Simulation summary

| Compound | System | Theory | Remark | Lower bound on the transition state's imaginary frequency [cm-1] |
|---|---|---|---|---|
| (101) surface of α-cristobalite SiO$_{2}$ with a single-silanol density of 4.9 nm⁻² | etch step (*O)3ZrF + HF(g) → (*O)2ZrF2···*OH (HF adding across the Zr-O back bond; Zr in place of the reacting Si atom), 1.63 nm² cell | r2SCAN+rVV10 | so low a frequency is only rough | 186 |